DFT results

When Y2BiO2 (space group I4/mmm) is calculated with GGA-PBE (remark: doubtful), the density of states N(E) averaged over approximately EF ± 0.2 eV is 0.118 states/eV per atom.